{"formula": "Ca₄Nb₂S₉", "sg": "No. 176", "xc": "GGA-PBEsol", "remark": "doubtful", "mh* (harmonic average over directions) [m0]": 1.009}
{"formula": "PbMgSnS3", "sg": "Imm2", "xc": "mBEEF", "mh* (harmonic average over directions) [m0]": 0.319}
{"formula": "HgBe3S3Se", "sg": "R3m", "xc": "GGA-PBEsol", "mh* (harmonic average over directions) [m0]": 0.634, "shear modulus (VRH average) [GPa]": 41.80, "modulus of elasticity (Hill average) [GPa]": 106.5, "elastic stiffness c11 [GPa]": 128.1, "elastic stiffness c12 [GPa]": 44.32}
{"formula": "Ba₂GaO₃Cl", "sg": "No. 129", "xc": "r²SCAN+rVV10", "mh* (harmonic average over directions) [m0]": 1.687}
{"formula": "Cd₃HgSe₂STe", "sg": "No. 8", "xc": "HSE03", "mh* (harmonic average over directions) [m0]": 0.220, "shear modulus (VRH average) [GPa]": 15.82, "modulus of elasticity (Hill average) [GPa]": 42.72, "ω_max(Γ) of the simulation cell [1/cm]": 248.1, "Voigt-Reuss-Hill Poisson ratio ν_VRH": 0.351, "aggregate compressional wave velocity VP [km s⁻¹]": 3.394}
{"formula": "RbRhSe₂", "sg": "No. 166", "xc": "revTPSS", "mh* (harmonic average over directions) [m0]": 1.118}
{"formula": "LaLu₃Se₄F₄", "sg": "No. 44", "xc": "GGA-PBEsol", "mh* (harmonic average over directions) [m0]": 0.656, "ω_max(Γ) of the simulation cell [1/cm]": 474.7}
{"formula": "Mg₂Zn₃S₄Se", "sg": "No. 44", "xc": "GGA-PBEsol", "remark": "doubtful", "mh* (harmonic average over directions) [m0]": 0.486}
{"formula": "NaAlSnPbO₆", "sg": "No. 146", "xc": "TASK", "remark": "doubtful", "mh* (harmonic average over directions) [m0]": 3.543}
{"formula": "Ca2AsF", "sg": "Pmmn", "xc": "GGA-PBEsol", "mh* (harmonic average over directions) [m0]": 0.303, "shear modulus (VRH average) [GPa]": 31.22, "modulus of elasticity (Hill average) [GPa]": 78.67, "Voigt-Reuss-Hill Poisson ratio ν_VRH": 0.260, "aggregate compressional wave velocity VP [km s⁻¹]": 5.388}
{"formula": "Ca₂AlAsO₆", "sg": "No. 225", "xc": "AM05", "remark": "doubtful", "mh* (harmonic average over directions) [m0]": 0.919}
{"formula": "In₂Al₂P₃Sb", "sg": "No. 160", "xc": "r²SCAN+rVV10", "mh* (harmonic average over directions) [m0]": 0.254}